* half-Heusler hafnium nickel tin: HSE06+D3 elastic stiffness coefficient c33 293 GPa, elastic stiffness coefficient c44 90.6 GPa, elastic stiffness coefficient c66 90.6 GPa